DFT results

When the reaction [C2F3O2]* + Mo(CO)6 → [C2F3O2]Mo(CO)5* + CO at a full inhibitor layer of CF3COOH (bound by CF3COOH + NH2* → C2O2F3* + NH3; 3.4 per nm²) on amorphous Si3N4 with 4.3 NH2 and 4.3 NH per nm² (1.16 nm² cell, gas at 10 Pa) is calculated with transition-state theory on optB88-vdW//r2SCAN+rVV10 (remark: not checked against measurements; its edge-sharing tetrahedra may be unusually reactive; one patch of a glass that a learned potential made; the slab has a lower form; with estimated vibrations), the log10 of the net rate per site in s⁻¹ at 150 °C, ignoring competing reactions is -8.1, the log10 of the net rate per site in s⁻¹ at 250 °C, ignoring competing reactions is -6.6 and the log10 of the net rate per site in s⁻¹ at 350 °C, ignoring competing reactions is -5.5. When the gas-phase dissociative electron attachment e⁻ + ReO(OMe) → Re(OMe)⁻ + O is calculated with ωB97M-V//ωB97X-D3(BJ) (remark: not checked against measurements), the thermodynamic threshold energy at 0 K is 5.99 eV. When Ti(N(CH3)2)3Cp(NH) adsorbed on N/Ti-terminated TiN(100) is calculated with rev-vdW-DF2, the shortest interfacial N–Ti bond, adsorbate N to surface Ti is 1.93 Å, the shortest interfacial C–Ti bond, adsorbate C to surface Ti is 2.66 Å, the shortest interfacial H–Ti bond, adsorbate H to surface Ti is 2.11 Å, the longest Ti-N bond length in the adsorbate is 2.38 Å, the longest C-N bond length in the adsorbate is 1.47 Å and the longest Ti-C bond length in the adsorbate is 2.45 Å. We ran r2SCAN+rVV10 on one Zn atom on free-standing monolayer 1H-MoS2 with three empty S columns about one ring (where it lands, in a periodic sheet of 75 atoms) and found that its HOMO energy referenced to vacuum at the atom-bearing face is -5.61 eV and its LUMO energy relative to the vacuum level on the atom's side is -4.81 eV. We ran r2SCAN + Boltzmann transport with electron-phonon scattering on LiRhIn2 (Fm-3m) (remark: this method missed its lab check on Hall coefficients for a constant mean free path) and found that its low-field ordinary Hall constant at 295 K (positive if hole-like) is 1.07 ×10⁻¹⁰ m³/C and its lattice-scattering-limited Hall mobility at 295 K is 12 cm²/Vs. When (cyclopentadienyl)tris(dimethylamido)hafnium adsorbed on a full inhibitor layer of methanethiol (bound by MeSH → CH3S* + ½ H2; 8.1 per nm²) on W (110), bare (in-plane cell area 1.48 nm²) is calculated with optB88-vdW//r2SCAN+rVV10 (remark: not checked against measurements), the energy change on adsorption of the intact molecule (negative if bound) is -0.90 eV. When the C54 TiSi2(001) / 7 atomic planes of N-terminated rock-salt TiN(111) / bcc Mo(110) junction (listed from the bottom up, matched at 7:18:20 surface cells, strained by up to 3.1%, each crystal's close-packed rows turned from the last one's by 15° then 0°, with a the shortest axis and c the longest) is calculated with r²SCAN (remark: an idealized interface; a lower structure may exist), the net Bader charge per unit area on the bottom TiSi2 layer is 13.2 e/nm², the net Bader charge per unit area of the TiN is -23.0 e/nm² and the Q_Bader/A of the upper Mo is 9.9 e/nm². When the loss of H⁺ and 2 H2O from [ZnCl(H2O)5]⁺ in water to give [ZnCl(OH)(H2O)2] is calculated with ωB97M-V/SMD//B3LYP-D4 with 12 explicit outer waters (remark: this method missed its lab check; the method's mean absolute error on like measurements is 1.6 log units), the pKa value at 25 °C is 7.0 and the standard Gibbs free energy of reaction at 25 °C is 39.9 kJ mol⁻¹.